Simulation summary

When ordered Ba₀.₅Sr₀.₅ZrO₃ (I4̄2m, tetragonal) is calculated with DFT-PBE (remark: doubtful: it includes the strain energy of another functional's geometry), the E_form is -3.28 eV per atom.
Experiment gives MoB2 (P6/mmm) a formation enthalpy of -96.2 kJ/mol (hexagonal, 298 K). We ran MACE-MPA-0 (machine-learned potential) on α-molybdenum diboride (P6/mmm, hexagonal) and found that its E_form is -0.29 eV per atom.